First-principles data

| crystal | symmetry | system | method | remark | me* [m_0] |
|---|---|---|---|---|---|
| Pb3CdSe4 | C2/m, No. 12 | - | DFT (PBEsol) | doubtful | 0.18 |
| W2S3Se | - | sheet, +3% uniaxial strain along a shortest lattice vector, other dimensions held | DFT (LDA) | - | 0.30 |
| LaYAl2O6 | I-42m, No. 121 | (001) plane strained biaxially by +1.6%, remaining dimensions unchanged | DFT (PBEsol) | - | 0.65 |
| spinel cadmium aluminate | Fd-3m, No. 227 | - | DFT (LDA) | - | 0.30 |
| Cu2Ga2S3Se | Pc, No. 7 | - | DFT (PBEsol) | - | 0.11 |
| Ta3VO10 | Pm | +0.8% biaxial strain in the (001) plane | DFT (PBE) | doubtful | 2.86 |
| cubic perovskite CaHfO3 | Pm-3m | at 8 GPa | DFT (r2SCAN) | - | 0.50 |
| ScCu2InO4 | P-3m1, No. 164 | uniaxially strained by +2% along [1-100] | PW91 | - | 0.49 |
| InGaAl4As6 | P3m1, No. 156 | - | DFT (PBE) | - | 0.08 |
| Mg2Cd2CaZnS6 | Cm, No. 8 | - | r2SCAN+D3(BJ)-ATM | - | 0.25 |
| ordered Sn0.5Si0.5O2 | Cmmm, No. 65 | at 6 GPa | GLLB-SC | - | 0.34 |
| ordered Cs0.75Li0.25Ge | Pnma, No. 62 | - | DFT (PBEsol) | doubtful | 0.62 |
| Sr2ZrSnO6 | I4/m, No. 87 | (001) plane strained biaxially by +2.25%, remaining dimensions unchanged | rSCAN | - | 0.50 |
| ordered Sc0.8In0.2N | C2/m, No. 12 | - | DFT (PBEsol) | - | 0.41 |
| LuGaAl2O6 | Cm, No. 8 | - | DFT (PBEsol) | - | 0.34 |
| LaScB2S6 | R-3 | - | DFT (PBEsol) | - | 0.97 |